| Crystal | Symmetry | Functional | Remark | Mixing energy relative to HfZrCl8 and HfZrBr8 in the P2 structure [meV/atom] |
|---|---|---|---|---|
| Br2Cl6HfZr | No. 1 | LDA | doubtful: it includes the strain energy of another functional's geometry | -2.528 |
| Br3Cl5HfZr | No. 1 | optB88-vdW | - | 3.062 |
| HfZrBr4Cl4 | P2 | PBE0 | doubtful: it includes the strain energy of another functional's geometry | -1.099 |
| HfZrBr6Cl2 | P1 | LDA | doubtful: it includes the strain energy of another functional's geometry | -2.378 |